Computed values

At the RPBE on rescaled r2SCAN geometries level, a free-standing (110) slab, 0.72 nm thick, of Al3Sc (scandium trialuminide) [Pm-3m] (5 atomic layers thick, Al-terminated top and bottom, top side covered with 4.2 ordered O adatoms per nm²) (remark: not checked against measurements) shows an adsorption energy per O atom (against ½ O2, negative if bound, without zero-point energy) of -4.01 eV. According to r²SCAN, a free-standing (110) slab, 1.13 nm thick, of MoSi2 (molybdenum disilicide) [I4/mmm] (slab of 5 atomic layers, ordered O adlayer (5.6 atoms/nm²) on the top surface) (remark: not checked against measurements) has an adsorption energy per O atom (against ½ O2, negative if bound, without zero-point energy) of -3.22 eV. According to PBEsol on rescaled r2SCAN geometries, a free-standing (110) slab, 1.13 nm thick, of CoSi2 (cobalt disilicide) [Fm-3m] (slab of 6 atomic layers, ordered O adlayer (5 atoms/nm²) on the top surface) (remark: not checked against measurements) has an adsorption energy per O atom (against ½ O2, negative if bound, without zero-point energy) of -3.63 eV.